First-principles data

MgHfPt₂Sb₂(1 1 0) (I-42d), slab thickness = 4.5 Å by DFT-r2SCAN -> E_vac − E_VBM 4.21 eV
Cs2CuAuI6 (I4/mmm), (100) surface, 12.1 Å film by DFT-HSE06 -> E_vac − E_VBM 6.25 eV